DFT results

Task: estimate the PBEsol result for Sn3SeTe2 (P-3m1).
Answer: elastic modulus C44 51.36 GPa, Hill-averaged Poisson ratio 0.242, longitudinal wave speed cL in a polycrystal 3.758 km s⁻¹, transverse sound velocity vt of the polycrystalline aggregate 2.192 km s⁻¹ and Debye temperature derived from elastic moduli 234.7 K

Task: estimate the PET-MAD-S 1.6 (machine-learned potential) result for RbCaAt3 (P63/mmc).
Answer: volume per atom 48.8 Å³ per atom

Q: What does MS-B86bl give for MgTaCo2 (P4/mmm) (biaxial ε∥ = +1.6%, (001) plane)?
A: The density of states N(E) averaged over approximately EF ± 0.2 eV is 0.539 states/eV per atom, the average Fermi velocity is 3.675 10⁵ m/s, the electron spin polarization in an energy window around EF is 28.92 % and the largest on-site spin moment is 0.973 Bohr magnetons.

Task: estimate the HSE06 result for KLa2NbO6 (C2/m) (under biaxial strain of +2% in the (001) plane, other dimensions fixed) (remark: without LO-TO splitting).
Answer: highest optical phonon frequency at Γ 799 1/cm